Q: What does rVV10 give for the Nb-Ru-Fe compound NbRu₂Fe (space group P4/mmm)?
A: The bulk modulus is 216 GPa.